First-principles data

According to r2SCAN meta-GGA, Ca4Al2Si2O11 [C2, No. 5] has a B0 of 153 GPa. According to r2SCAN meta-GGA, CuMg2GaSe4 [I-42m] has a lattice contribution to the thermal conductivity along a at 300 K (Boltzmann transport, r2SCAN functional) of 5.91 W/m·K, a lattice contribution to the thermal conductivity along b at 300 K (Boltzmann transport, r2SCAN meta-GGA) of 5.91 W/m·K, a phonon thermal conductivity along the c axis at 300 K from r2SCAN Boltzmann transport calculations of 5.49 W/m·K, a MFP below which phonons contribute 50% of κ_lat at 300 K (r²SCAN, BTE) of 95.0 nm, an isotropic average of the lattice thermal conductivity tensor at 300 K without isotopic disorder (phonon Boltzmann equation, r2SCAN meta-GGA) of 5.88 W/m·K and a four-phonon (4ph) share of scattering among the phonons responsible for heat transport at 300 K from the Peierls–Boltzmann equation in r2SCAN of 16.7 %. According to HSE06, of the electrons alone, at long wavelengths, TeSeO4 [Ima2, No. 46] has an optical anisotropy Δn of 0.402 and a refractive index n of 1.987. At the r2SCAN meta-GGA level, Nb4InC2 [Cmcm, No. 63] shows a calculated energy band gap of 0.00 eV. According to r²SCAN, from the Fermi surface, YCo2B2 [I4/mmm, No. 139] has a directionally averaged Drude plasma energy of 4.33 eV. At the the Boltzmann equation for a metal (on r²SCAN's electron-phonon coupling, with PBEsol's spin-orbit correction) level, Y2Th [R-3m] shows a conduction-electron mean free path at 300 K calculated with r2SCAN plus any correction for spin-orbit interaction of 3.6 nm, a r2SCAN electron-phonon resistivity at 300 K, SOC-corrected where applicable of 42.39 μΩ·cm, a r2SCAN square-wire resistivity ρ (w = 8 nm, T = 300 K, any SOC correction included) of 52.9 μΩ·cm, a τ_Drude (300 K, r2SCAN, SOC-corrected where applicable) of 7.9 fs, a ratio of the resistivity along the least conductive direction to that along the most conductive of 1.40 and a ρel-ph (T = 300 K, lowest-resistivity direction) of 38.36 μΩ·cm. At the r2SCAN meta-GGA level, InSi3C3N [Pm, No. 6] shows a calculated energy band gap of 2.65 eV. According to r2SCAN meta-GGA, the (100) face of Na2Ti6O13 [C2/m, No. 12] has an E_vac − E_VBM of 6.78 eV. According to r²SCANh, RaZr6O13 [P-1] (remark: without LO-TO splitting) has a highest phonon wavenumber at q = 0 (without LO–TO splitting) of 796 1/cm. At the r2SCAN meta-GGA level, MgPt7Ge2 [I4/mmm, No. 139] shows a B0 of 201 GPa. According to r2SCAN meta-GGA, CsDyO2 [P63/mmc, No. 194] has a ρ_calc of 7.38 g cm⁻³ and a formation energy ΔEcp relative to the most competing phases of -36 meV per atom. According to r2SCAN meta-GGA, rock-salt TbS has a r2SCAN square-wire resistivity ρ (w = 8 nm, T = 300 K, any SOC correction included) of 30.8 μΩ·cm, a τ_Drude(300 K) of 4.49 fs, a r2SCAN Ziman electron-phonon resistivity at 77 K, SOC-corrected where applicable of 4.32 μΩ·cm, a ħω_p (r²SCAN) of 7.06 eV, a r2SCAN phonon-limited temperature coefficient of resistivity α at 300 K with any correction for spin-orbit coupling of 0.351 % per K and a ρ_max/ρ_min over directions (r2SCAN, SOC-corrected where applicable) of 1.00. According to G0W0 from HSE06 with spin-orbit coupling, rock-salt TaN has a G₀W₀ margin of the topological class of 0.54 eV. At the TASK level, K2TiSi3O9 [R3] shows a calculated difference between the minimum direct gap and the fundamental gap with the TASK functional of 0.02 eV. At the r2SCAN meta-GGA level, CrMnSb2 [P-3m1, No. 164] shows a total magnetic moment per atom of 1.76 μ_B/atom. According to r²SCAN, with independent particles, BaGa2H2 [P-3m1, No. 164] has a k (film, λ = 193 nm) of 1.74 and a n_film(193 nm) of 1.11. According to r2SCAN meta-GGA, B2 CaCd [Pm-3m] has a formation energy per atom of -0.37 eV atom⁻¹. At the r²SCAN+U, with PBEsol+U's ε∞ level, Gd4Mo4O11 [Pbam, No. 55] shows a top of the phonon spectrum at Γ with the LO–TO correction applied of 672 1/cm and a largest principal refractive index of 2.68. According to HSE06 hybrid DFT, SnS2 [Fd-3m] has a calculated energy band gap of 2.01 eV. Experiment gives SnS2 (P-3m1) a band gap of 2.2 eV (298 K, direct). At the HSE06 hybrid DFT level, SrYScTe4 [P2/m, No. 10] shows a calculated minimum vertical gap between the valence and conduction bands of 1.08 eV and a calculated Eg (with SOC) of 0.79 eV. At the DD-r²SCANH with spin-orbit coupling level, AgAl3As2Te2 [P-4m2] shows a calculated energy band gap of 1.74 eV. According to Boltzmann equation in r²SCAN+rVV10, with Sr's mass set to 24.3, Sr3Se2S [Cc, No. 9] (temperature: 300, grain: 20, mass of: Sr, mass: 24.3) has a r2SCAN BTE 4ph share of heat-carrying phonon scattering at T = 300 K with mass substitution on one element of 8.1 %, a κ-weighted median phonon MFP at 300 K with mass substitution on one element (Boltzmann transport, r2SCAN meta-GGA) of 13.3 nm, a κph,a (300 K, r2SCAN BTE, modified mass for one atomic species) of 2.31 W/m·K, a b-direction κph at 300 K from the Peierls–Boltzmann equation at the r²SCAN level, with one element assigned a different atomic mass of 2.05 W/m·K, a c-axis lattice thermal conductivity at 300 K from the Boltzmann transport equation in r2SCAN with the atomic mass of one element altered of 2.39 W/m·K and a mean phonon thermal conductivity κph for 20 nm grains at 300 K from the Boltzmann transport equation with r2SCAN force constants and an altered mass for one atomic species of 1.27 W/m·K. According to DFT (PBEsol), VIrBe4 [F-43m, No. 216] has a ρ_calc of 8.32 g cm⁻³, a formation energy ΔEcp relative to the most competing phases of -32 meV per atom and a N(EF) of 0.53 per eV per atom. At the r2SCAN meta-GGA level, LaZnSbO [P4/nmm, No. 129] shows a formation energy per atom of -1.95 eV atom⁻¹.